Computed values

## rhombohedral LaAlO₃(011̄2) deposited on cubic Pt(100)
r2SCAN+rVV10 results
remark: an idealized interface; this method failed its lab check
inverse interface capacitance 1/C_i (ions relaxed): 2.1 m²/F
interface contribution to EOT (relaxed ions): 0.7 Å